Computed values

YGaN2 in P-4m2, at 2.5 GPa; GGA-PBEsol; theoretical band gap: 0.40 eV
Li3P (lithium phosphide) in Fm-3m, no. 225; PBE0; theoretical smallest direct gap: 5.059 eV
AlBNP in R3m, no. 160; PET-OMAD-S (machine-learned potential); shear modulus (Hill average): 101.2 GPa; Young's modulus (Hill average): 252.4 GPa; elastic constant C11: 337.9 GPa; elastic constant C12: 86.43 GPa; elastic constant C13: 65.16 GPa; elastic constant C33: 386.2 GPa
ordered Nb0.5Ta0.5W in P4/mmm, no. 123; PET-OMat-S (machine-learned potential); volume: 17.1 Å³ per atom